First-principles data

a-Ga-Zn-O (cation ratio Ga:Zn = 1:1), O atom (bonded to 4 Zn; 2.91 Å from the defect) at interstitial H (charge -1; as H on metal; nearest metals Zn at 1.7 Å, Zn at 1.8 Å, Zn at 2.3 Å, Zn at 2.4 Å and Zn at 2.7 Å) by LAK on r²SCAN geometries (remark: such values missed their lab check; a learned potential made the glass; usually not the lowest form at this charge; includes a lasting rearrangement of the glass) => quadrupole coupling C_Q of ¹⁷O 1.90 MHz
amorphous In-Ga-Zn oxide (In:Ga:Zn = 3:1:2), O atom (bonded to 3 In and 1 Zn; 3.09 Å from the defect) at interstitial H (charge -1; as H on metal; nearest metals Zn at 1.6 Å, Zn at 1.8 Å, Zn at 3.0 Å, Zn at 3.6 Å and Ga at 3.7 Å) by HSE06 on r²SCAN geometries (remark: such values missed their lab check; a learned potential made the glass; usually not the lowest form at this charge; includes a lasting rearrangement of the glass) => quadrupole coupling C_Q of ¹⁷O -2.41 MHz
a-InGaZnO (In:Ga:Zn = 1:1:2), O atom (bonded to 2 In and 2 Zn at 1.99 to 2.32 Å), quenched structure 7, no defects by r2SCAN (remark: such values missed their lab check; a learned potential made the glass) => quadrupole coupling C_Q of ¹⁷O 1.77 MHz, field-gradient asymmetry η 0.21
amorphous In-Ga-Zn oxide (In:Ga:Zn = 2:3:1), O atom (bonded to 2 In and 1 Ga; 2.31 Å from the defect) at an O vacancy with one H 2.5 Å away (charge -1; as H on metal; the missing O was bonded to 2 In, 1 Ga and 1 Zn; the metals nearest to the vacant site are In at 1.6 Å, Ga at 1.7 Å, Zn at 2.3 Å, In at 2.6 Å and In at 3.5 Å) by r2SCAN (remark: such values missed their lab check; a learned potential made the glass; metals trap two of the electrons, and in HSE06 such forms are almost never as stable as charge +1) => quadrupole coupling C_Q of ¹⁷O 5.07 MHz, field-gradient asymmetry η 0.53